LDA gives YNbSe2Te2 [P-6m2] (at 2 GPa) a density of states within about 0.2 eV of the Fermi energy of 0.944 states/eV per atom.

PBEsol predicts that FePtNi2 [Pmm2] (uniaxial ε_[100] = +1.5%, ε_⊥ = 0) has a calculated E_g of 0.0 eV.